DFT results

MnS<sub>4</sub> (P1)
functional: GGA-PBE
formation energy: -0.34 eV/atom

HfCrB4 (Pbam)
functional: r²SCAN
formation energy: -0.69 eV/atom

Cr<sub>3</sub>KAs<sub>3</sub> (P2<sub>1</sub>/m), spin-paired calculation
functional: r²SCAN
formation energy: -0.17 eV/atom

Mn<sub>6</sub>CuAsTe<sub>5</sub> (Amm2)
functional: r²SCAN
formation energy: -0.41 eV/atom

HgMgBaP<sub>2</sub> (P3m1)
functional: r2SCAN+rVV10
formation energy: -0.83 eV/atom

potassium manganate(VII) (Pnma)
functional: r²SCAN
formation energy: -1.56 eV/atom
experiment: formation enthalpy = -837.2 kJ/mol (298.15 K)

TaCoBa<sub>2</sub>O<sub>6</sub> (Fm-3m), spin-paired calculation
functional: r2SCAN+U
formation energy: -2.80 eV/atom

MnCa<sub>5</sub>O<sub>6</sub> (C2/m)
functional: r2SCAN+U
formation energy: -3.06 eV/atom

BiDyBa<sub>2</sub>O<sub>6</sub> (Fm-3m)
functional: r²SCAN
formation energy: -2.68 eV/atom

CoMgO<sub>2</sub> (Fd-3m)
functional: r2SCAN+U
formation energy: -2.13 eV/atom

V<sub>2</sub>TaFeO<sub>8</sub> (Cmmm)
functional: r2SCAN+U
formation energy: -2.50 eV/atom

t-sodium thiophosphate
functional: r2SCAN+rVV10
formation energy: -1.06 eV/atom

Mn3NbO8 (Cmmm)
functional: r²SCAN
formation energy: -2.27 eV/atom

PbK<sub>4</sub>O<sub>4</sub> (P-1)
functional: r²SCAN
formation energy: -1.41 eV/atom

NbBiSiO<sub>6</sub> (P312)
functional: r²SCAN
formation energy: -2.42 eV/atom

BaSrMo2O8 (C2/c)
functional: HSE
formation energy: -2.53 eV/atom

Al<sub>7</sub>Be<sub>2</sub>Pt<sub>6</sub> (R-3)
functional: r²SCAN
formation energy: -0.96 eV/atom

rutile (titania)
functional: r2SCANh
formation energy: -3.35 eV/atom
experiment: formation enthalpy = -942 kJ/mol (rutile, 298 K)

Co<sub>5</sub>Ca<sub>3</sub>O<sub>10</sub> (Cm)
functional: r2SCAN+U
formation energy: -1.87 eV/atom

titanium(III) chloride (Immm)
functional: r2SCAN+rVV10
formation energy: -1.79 eV/atom
experiment: TiCl3 (phase not stated): formation enthalpy = -172.3 kcal/mol (298 K, reduction equilibria)

barium zinc orthosilicate (Cc)
functional: GGA-PBE
formation energy: -2.54 eV/atom

MnNiF<sub>6</sub> (P-31c)
functional: r2SCAN+U
formation energy: -2.45 eV/atom

Mg<sub>2</sub>Rb<sub>2</sub>AsP (P-6m2)
functional: r2SCAN+rVV10
formation energy: -0.66 eV/atom

FeNa<sub>2</sub>TeO<sub>6</sub> (P2<sub>1</sub>/c)
functional: r²SCAN
formation energy: -1.44 eV/atom

PdGd<sub>4</sub>As<sub>4</sub> (R3m)
functional: r²SCAN
formation energy: -1.52 eV/atom

YB2C (R-3m)
functional: r²SCAN
formation energy: -0.57 eV/atom

Ni<sub>3</sub>Sb<sub>2</sub>S<sub>2</sub> (R-3c)
functional: r²SCAN
formation energy: -0.29 eV/atom

Li8LaAl4 (I4/mmm)
functional: GGA-PBE
formation energy: -0.15 eV/atom

AGS (P-4m2)
functional: HSE
formation energy: -0.61 eV/atom
experiment: AgGaS2 (I-42d): formation enthalpy = -302.8 kJ/mol (298 K, EMF)

Cs2La3Bi3F20 (Fmm2)
functional: HSE
formation energy: -3.34 eV/atom

ScCoLa<sub>2</sub>O<sub>6</sub> (P2<sub>1</sub>/c)
functional: GGA-PBE
formation energy: -2.86 eV/atom

RbF3 (R-3m)
functional: B3LYP
formation energy: -1.43 eV/atom